DFT results

Compound	Symmetry	System	Method	Remark	Result
V_O near the SiO$_2$/Si(110) interface	-	at a depth of 0.6 Å in amorphous SiO$_2$ from interface 2, 2-fold coordinated by Si	HSE	one site in one model; one charge is only metastable; not converged with the cell's size; this method missed its lab check	(+2/0) charge transition level above the a-SiO$_2$ VBM 2.31 eV; energy from the +2/0 transition level up to the amorphous SiO$_2$ CBM 5.16 eV
amorphous indium gallium zinc oxide with an atomic ratio of In:Ga:Zn = 1:4:1	-	O atom (bonded to 1 In and 3 Ga; 3.99 Å from the defect) at an O vacancy (charge 0; the missing O was bonded to 3 Ga; nearest metals Ga at 1.4 Å, Ga at 1.6 Å, Ga at 2.1 Å, Ga at 2.8 Å and Ga at 3.4 Å)	r²SCAN	not checked against measurements; a learned potential made the glass; with the core hole its sign may differ	initial-state O 1s binding energy relative to the average for oxygen in the defect-free film 0.31 eV; initial-state O 1s core-level shift (CLS) from the same atom's binding energy in the pristine structure 0.20 eV
α-Al2O3	R-3c	Sb on Al's site, neutral, 1e20 defects/cm³	r2SCAN + T-matrix and Boltzmann transport	this method missed its lab check	mean defect-induced phonon scattering rate at 2 THz 2.2 ns⁻¹; mean defect-induced phonon scattering rate at 3 THz 29 ns⁻¹; mean defect-induced phonon scattering rate at 4 THz 440 ns⁻¹; mean defect-induced phonon scattering rate at 6 THz 120 ns⁻¹; mean defect-induced phonon scattering rate at 8 THz 140 ns⁻¹; mean defect-induced phonon scattering rate at 12 THz 200 ns⁻¹
β-Si$_3$N$_4$	P6$_3$/m, No. 176	interstitial silicon, charge +3, spin 1/2, about Cs symmetry, nucleus: N with 3 Si at 1.74 Å, 3.36 Å from the atom with the most spin	DD-PBE0 on HSE06 geometries	-	isotropic hyperfine parameter A$_{iso}$ of ¹⁴N 2.86 MHz; ¹⁴N anisotropic hyperfine constant b (A∥ = a + 2b) 1.80 MHz; ¹⁴N nuclear quadrupole coupling constant -2.15 MHz; spin density integrated over the atom's Voronoi cell 0.038 electrons
extra Mg atom in fluorosilicate glass (SiOF) with 7% F	-	charge state +1, E$_F$ at midgap, averaged over the lowest-energy site of each cell	DD-PBE0 on r2SCAN geometries	not checked against measurements; the glass is a bond-switching model	solution energy referenced to the isolated Mg atom -1.49 eV
rutile TiO2	-	(101) film at +1% biaxial strain, space group P1, the ideal rutile cell's axes, single domain at 0 K and fixed strain	r2SCAN+rVV10 with PBEsol's Born charges and ε∞	this method missed its lab check; its symmetry isn't settled; undoped rutile TiO2 comes out much too soft	secant permittivity along the film normal between ±1 MV/cm 310; P$_{ind}$ normal to the film (E = 1 MV/cm, stiffer sense) 27.38 μC/cm2; volumetric energy storage density (ESD) at 1 MV/cm across the film thickness in the stiffer bias polarity 11.52 J/cm³
amorphous In-Zn oxide (In:Zn = 5:1)	-	O atom (bonded to 4 In at 2.11 to 2.32 Å), defect-free, quenched sample 2	LAK on r2SCAN geometries	such values missed their lab check; a learned potential made the glass; the sign means little, as η is near 1	¹⁷O quadrupolar coupling constant C_Q 1.60 MHz
a-GaZnO (Ga:Zn = 1:2)	-	O atom (bonded to 1 Ga and 3 Zn; to 1 Ga and 2 Zn without the defect; 3.94 Å from the defect) at an O vacancy (charge +2; the missing O was bonded to 4 Zn; nearest metals Zn at 2.1 Å, Zn at 2.4 Å, Zn at 2.5 Å, Zn at 2.9 Å and Ga at 3.0 Å)	r²SCAN	not checked against measurements; a learned potential made the glass; includes a lasting rearrangement of the glass; without the cell's charged background, about 0.2 eV higher per unit of positive charge; with the core hole its sign may differ	initial-state O 1s binding energy relative to the average for oxygen in the defect-free film -0.08 eV; initial-state O 1s core-level shift (CLS) from the same atom's binding energy in the pristine structure 0.35 eV
manganese–oxygen vacancy pair (Mn on the Ti site) located at the 180° (100) domain boundary in tetragonal PbTiO$_3$	-	with a and b clamped to SrTiO3, charge 0, defect at (0.5, 0.5, 0.5) and (0.5, 0, 0.5) of the non-polar parent's cell, one defect per 65 Å² of wall	LDA on r2SCAN+rVV10 geometries	not checked against measurements	defect binding energy at the domain wall, where positive values favour binding 0.480 eV; abs(ΔE) between the two domains 0.002 eV
single gas-phase pair of neutral Li and As atoms	-	pair energy minus the sum of the isolated-atom energies, lowest state found	scalar-relativistic LDA	not checked against measurements	interaction energy at a separation of 0.1 Å 6985.3 eV; interaction energy at a separation of 0.125 Å 4859.0 eV; interaction energy at a separation of 0.15 Å 3525.9 eV; interaction energy at a separation of 0.2 Å 2007.2 eV; interaction energy at a separation of 0.25 Å 1237.7 eV; interaction energy at a separation of 0.3 Å 817.2 eV
amorphous In-Ga oxide (In:Ga = 1:2)	-	Ga atom (bonded to 6 O; 3.72 Å from the defect) at an O vacancy (charge 0; the missing O was bonded to 2 In and 1 Ga; nearest metals Ga at 1.6 Å, In at 1.9 Å, In at 2.4 Å, Ga at 3.0 Å and Ga at 3.4 Å)	LAK on r2SCAN geometries	such values missed their lab check; a learned potential made the glass	⁷¹Ga quadrupole coupling constant (C_Q) -22.8 MHz
reactant complex of the gas-phase abstraction Ni(tmeda)Cl2 + CH3 → Ni(CH3N(CH3)CH2CHN(CH3)CH3)Cl2 + CH4	-	doublet; tmeda: tetramethylethylenediamine	PW6B95-D3(BJ)//ωB97X-D3(BJ)	not checked against measurements; spin-contaminated	enthalpy at 298 K with respect to the infinitely separated reactants 9.3 kJ/mol
SiC	P6$_3$mc, No. 186	C-site N at the C-core 30° partial (Shockley type, basal plane), 4H polytype, Burgers vector 1/3⟨1-100⟩, line along ⟨11-20⟩, glide plane (0001), core structure: glide set, with its core atoms paired along the line, one defect per 12.3 Å of line	r²SCAN	-	d$_{NN}$(N) at the dislocation core, q = 0 1.74 angstrom; Löwdin Q(N), core site, charge state 0 -0.98 e; local magnetic moment of N at the dislocation core, charge state 0 (Hirshfeld partitioning) 0.02 μ_B; distance from the dislocation core center to the most stable site, q = 0 0.5 angstrom; excess Voronoi cell volume in the defect-free core at its preferred segregation site (charge state 0) -4.3 %
B2 ScAl	Pm-3m	-	rev-vdW-DF2	not checked against measurements	ΔG$_f$(200 °C), harmonic approximation -0.456 eV atom⁻¹; ΔG$_f$(300 °C), harmonic approximation -0.452 eV atom⁻¹; ΔG$_f$(400 °C), harmonic approximation -0.449 eV atom⁻¹
single N atom inserted into amorphous WSi$_2$	-	in one cell, at the most stable site, with nearby atoms Si 1.78, Si 1.80, Si 1.81, W 2.24 Å away, without zero-point energy	PBEsol on rescaled r2SCAN geometries	not checked against measurements; a learned potential made the glass	solution energy per atom at the most stable site relative to N$_2$ gas -0.61 eV
amorphous indium gallium zinc oxide with an atomic ratio of In:Ga:Zn = 3:2:1	-	Zn atom (bonded to 4 O at 2.03 to 2.11 Å), melt-quench model no. 2, without defects	HSE06 on r2SCAN geometries	such values missed their lab check; a learned potential made the glass	⁶⁷Zn NMR quadrupolar coupling parameter C_Q 15.6 MHz